Simulation summary

Q: What does r²SCAN give for Ni2TbH6 in P4/mmm (remark: 4f moments left out)?
A: The magnetic moment per atom is 0.00 μB/atom.

Q: What does PBEsol give for PtK3H6 in P-3m1?
A: The density is 2.64 g/cm³ and the DOS at the Fermi level is 0.10 per eV per atom.